Calculated properties

tetragonal IrPdNi2Ge2 (P4mm)
functional: MACE-MPA-0 (machine-learned potential)
Voigt–Reuss–Hill shear modulus: 35.98 GPa
polycrystalline Young's modulus (Hill): 101.3 GPa
c11: 209.1 GPa
c12: 184.0 GPa
c13: 141.1 GPa
c33: 303.5 GPa

PdMg5 (P-62m)
functional: LDA
mean density of states in a window of roughly ±0.2 eV centred on EF: 0.365 states/eV per atom